Computed values

Within revTPSS, tetragonal Fe2Ni3Pt3 [No. 99] (-1% strain applied along the [001] axis) is found to have a density of states within about 0.2 eV of the Fermi level of 0.811 states/eV per atom, a spin polarisation near the Fermi level of -51.97 % and a largest spin moment on one atom of 3.096 μB.